## bare Cu(111), ordered monolayer of the phosphonic acid C4H11O3P (R-PO(OH)2 → RPO3* + H2, R = butyl), 3.64 molecules per nm², 1 per cell
rev-vdW-DF2 results
remark: not checked against measurements
reaction energy per molecule (from the uncoated surface and the gas, negative if favourable): -0.54 eV
reaction energy per area (from the uncoated surface and the gas, negative if favourable): -2.0 eV/nm²
work function of the uncoated surface: 5.07 eV